Computed values

| Formula | Space group | Theory | Result |
|---|---|---|---|
| tetragonal CLi2N2 | I4/mmm | r2SCAN meta-GGA | high-frequency dielectric constant 3.03; wavenumber of the lowest optical phonon at the Γ point 144 cm⁻¹; highest Γ-point phonon frequency including LO–TO splitting 2228 cm⁻¹ |
| wolframite-type MgMoO4 | P2/c | HSE06 hybrid DFT | high-frequency dielectric constant 4.17; wavenumber of the lowest optical phonon at the Γ point 104 cm⁻¹; highest Γ-point phonon frequency including LO–TO splitting 955 cm⁻¹ |
| Zr(CN2)2 | Pbcn | r2SCAN meta-GGA | high-frequency dielectric constant 4.65 |
| trigonal Cu2P2Th | P-3m1 | r2SCAN meta-GGA | high-frequency dielectric constant 20.85; wavenumber of the lowest optical phonon at the Γ point 85 cm⁻¹; highest Γ-point phonon frequency including LO–TO splitting 336 cm⁻¹ |
| Na2Be(N3)N | Aea2 | r2SCAN meta-GGA | high-frequency dielectric constant 3.17; lowest optical phonon frequency 50 cm⁻¹; highest Γ-point phonon frequency including LO–TO splitting 2170 cm⁻¹; Pekar factor 1/ε∞ − 1/ε_0 0.186 |
| triclinic La2MgO10Si3 | P-1 | r2SCAN meta-GGA | high-frequency dielectric constant 3.43; wavenumber of the lowest optical phonon at the Γ point 81 cm⁻¹; highest Γ-point phonon frequency including LO–TO splitting 1049 cm⁻¹; mean polar phonon frequency 172 cm⁻¹ |
| defect chalcopyrite In2Te4Zn | - | DFT (PBEsol) | high-frequency dielectric constant 10.81; wavenumber of the lowest optical phonon at the Γ point 49 cm⁻¹; highest Γ-point phonon frequency including LO–TO splitting 192 cm⁻¹ |
| triclinic O7Se2W | P1 | r2SCAN meta-GGA | high-frequency dielectric constant 4.58 |